PBEsol run on Y₄Ru₃Ni [I4/mmm] finished: second-order elastic constant C33 = 199.5 GPa, second-order elastic constant C44 = 41.46 GPa, Poisson's ratio (Voigt–Reuss–Hill average) = 0.319, longitudinal sound velocity vl (polycrystalline) = 4.794 km/s, transverse acoustic velocity vT in polycrystalline form = 2.472 km/s, ΘD (elastic) = 309.9 K
PBEsol run on Zr₅AgIn₄ [P4/mmm] finished: second-order elastic constant C33 = 149.1 GPa, second-order elastic constant C44 = 83.67 GPa, Poisson's ratio (Voigt–Reuss–Hill average) = 0.292, longitudinal sound velocity vl (polycrystalline) = 4.639 km/s, transverse acoustic velocity vT in polycrystalline form = 2.514 km/s, ΘD (elastic) = 303.7 K
PBEsol run on TaNbW₄ [P3̄m1] finished: second-order elastic constant C33 = 418.3 GPa, second-order elastic constant C44 = 132.2 GPa, Poisson's ratio (Voigt–Reuss–Hill average) = 0.311, longitudinal sound velocity vl (polycrystalline) = 5.054 km/s, transverse acoustic velocity vT in polycrystalline form = 2.648 km/s, ΘD (elastic) = 348.5 K
PBEsol run on Fe₁₁Co [P6̄m2] finished: second-order elastic constant C33 = 664.9 GPa, second-order elastic constant C44 = 177.0 GPa, Poisson's ratio (Voigt–Reuss–Hill average) = 0.245
rVV10 run on NbSn₂S₆ [P3̄1m] finished: second-order elastic constant C33 = 33.30 GPa, second-order elastic constant C44 = 9.63 GPa, Poisson's ratio (Voigt–Reuss–Hill average) = 0.271
HSE06 run on Mo₃Ge₂Si₄ [I4/mmm] finished: second-order elastic constant C33 = 498.8 GPa, second-order elastic constant C44 = 206.3 GPa, Poisson's ratio (Voigt–Reuss–Hill average) = 0.159
PBEsol run on ZrV2B2 [I4/mmm] finished: second-order elastic constant C33 = 504.8 GPa, second-order elastic constant C44 = 173.2 GPa, Poisson's ratio (Voigt–Reuss–Hill average) = 0.259
PBEsol run on Ta₂WN₃ [P6̄m2] finished: second-order elastic constant C33 = 767.4 GPa, second-order elastic constant C44 = 180.6 GPa, Poisson's ratio (Voigt–Reuss–Hill average) = 0.264, longitudinal sound velocity vl (polycrystalline) = 6.485 km/s, transverse acoustic velocity vT in polycrystalline form = 3.671 km/s, ΘD (elastic) = 556.3 K
PBEsol run on Y3InO [P63/mmc] finished: second-order elastic constant C33 = 151.1 GPa, second-order elastic constant C44 = 44.06 GPa, Poisson's ratio (Voigt–Reuss–Hill average) = 0.235
PBEsol run on Sr₆Pt₂Au [P3̄1m] finished: second-order elastic constant C33 = 41.48 GPa, second-order elastic constant C44 = 14.06 GPa, Poisson's ratio (Voigt–Reuss–Hill average) = 0.317, longitudinal sound velocity vl (polycrystalline) = 2.839 km/s, transverse acoustic velocity vT in polycrystalline form = 1.469 km/s, ΘD (elastic) = 146.6 K
PBEsol run on ScPd₃Au₃ [R3̄] finished: second-order elastic constant C33 = 253.4 GPa, second-order elastic constant C44 = 37.35 GPa, Poisson's ratio (Voigt–Reuss–Hill average) = 0.373, longitudinal sound velocity vl (polycrystalline) = 4.051 km/s, transverse acoustic velocity vT in polycrystalline form = 1.825 km/s, ΘD (elastic) = 242.5 K
PBEsol run on Ru₃Pt₂Ni [P3m1] finished: second-order elastic constant C33 = 486.9 GPa, second-order elastic constant C44 = 87.12 GPa, Poisson's ratio (Voigt–Reuss–Hill average) = 0.333, longitudinal sound velocity vl (polycrystalline) = 5.416 km/s, transverse acoustic velocity vT in polycrystalline form = 2.712 km/s, ΘD (elastic) = 380.1 K
PBEsol run on eta-Ti₃N₂ finished: second-order elastic constant C33 = 423.6 GPa, second-order elastic constant C44 = 62.92 GPa, Poisson's ratio (Voigt–Reuss–Hill average) = 0.301, longitudinal sound velocity vl (polycrystalline) = 8.152 km/s, transverse acoustic velocity vT in polycrystalline form = 4.352 km/s, ΘD (elastic) = 652.2 K
PBEsol run on ZrVSb [I4/mmm] finished: second-order elastic constant C33 = 237.1 GPa, second-order elastic constant C44 = 40.69 GPa, Poisson's ratio (Voigt–Reuss–Hill average) = 0.336, longitudinal sound velocity vl (polycrystalline) = 5.164 km/s, transverse acoustic velocity vT in polycrystalline form = 2.567 km/s, ΘD (elastic) = 321.6 K
PBEsol run on CaCo₄Sn₆ [I4̄2m] finished: second-order elastic constant C33 = 207.8 GPa, second-order elastic constant C44 = 70.41 GPa, Poisson's ratio (Voigt–Reuss–Hill average) = 0.261, longitudinal sound velocity vl (polycrystalline) = 4.902 km/s, transverse acoustic velocity vT in polycrystalline form = 2.788 km/s, ΘD (elastic) = 348.9 K
HSE06 run on La2Pt3AgSi4 [P-4m2] finished: second-order elastic constant C33 = 225.0 GPa, second-order elastic constant C44 = 82.56 GPa, Poisson's ratio (Voigt–Reuss–Hill average) = 0.289
PBEsol run on Sc₂TeS [P6₃/mmc] finished: second-order elastic constant C33 = 158.9 GPa, second-order elastic constant C44 = 79.56 GPa, Poisson's ratio (Voigt–Reuss–Hill average) = 0.251, longitudinal sound velocity vl (polycrystalline) = 5.619 km/s, transverse acoustic velocity vT in polycrystalline form = 3.239 km/s, ΘD (elastic) = 393.1 K
PBEsol run on In₅NAs₃Sb [R3m] finished: second-order elastic constant C33 = 110.8 GPa, second-order elastic constant C44 = 20.65 GPa, Poisson's ratio (Voigt–Reuss–Hill average) = 0.332, empirically predicted hardness HV = 3.241 GPa, longitudinal sound velocity vl (polycrystalline) = 3.827 km/s, transverse acoustic velocity vT in polycrystalline form = 1.918 km/s
PBEsol run on ZrTi₂Nb₂N₅ [I4mm] finished: second-order elastic constant C33 = 564.8 GPa, second-order elastic constant C44 = 114.2 GPa, Poisson's ratio (Voigt–Reuss–Hill average) = 0.272, longitudinal sound velocity vl (polycrystalline) = 8.495 km/s, transverse acoustic velocity vT in polycrystalline form = 4.756 km/s, ΘD (elastic) = 723.0 K
PBEsol run on LaTiSb₂ [P4/nmm] finished: second-order elastic constant C33 = 109.2 GPa, second-order elastic constant C44 = 53.26 GPa, Poisson's ratio (Voigt–Reuss–Hill average) = 0.272, longitudinal sound velocity vl (polycrystalline) = 4.309 km/s, transverse acoustic velocity vT in polycrystalline form = 2.410 km/s, ΘD (elastic) = 271.1 K
PBEsol run on Au2AgZn4 [R-3m] finished: second-order elastic constant C33 = 148.2 GPa, second-order elastic constant C44 = 15.29 GPa, Poisson's ratio (Voigt–Reuss–Hill average) = 0.402, longitudinal sound velocity vl (polycrystalline) = 3.586 km/s, transverse acoustic velocity vT in polycrystalline form = 1.451 km/s, ΘD (elastic) = 193.1 K
PBEsol run on Y₄Ga₂N [I4/mmm] finished: second-order elastic constant C33 = 128.3 GPa, second-order elastic constant C44 = 17.71 GPa, Poisson's ratio (Voigt–Reuss–Hill average) = 0.301, longitudinal sound velocity vl (polycrystalline) = 4.860 km/s, transverse acoustic velocity vT in polycrystalline form = 2.595 km/s, ΘD (elastic) = 305.4 K
PBEsol run on Pt₅NiGeSi₂ [I4̄m2] finished: second-order elastic constant C33 = 240.2 GPa, second-order elastic constant C44 = 58.24 GPa, Poisson's ratio (Voigt–Reuss–Hill average) = 0.359, longitudinal sound velocity vl (polycrystalline) = 4.581 km/s, transverse acoustic velocity vT in polycrystalline form = 2.151 km/s, ΘD (elastic) = 290.9 K
r²SCAN run on PbCd₃Se₄ [I4̄2m] finished: second-order elastic constant C33 = 52.70 GPa, second-order elastic constant C44 = 3.29 GPa, Poisson's ratio (Voigt–Reuss–Hill average) = 0.448, longitudinal sound velocity vl (polycrystalline) = 3.054 km/s, transverse acoustic velocity vT in polycrystalline form = 0.941 km/s, ΘD (elastic) = 101.1 K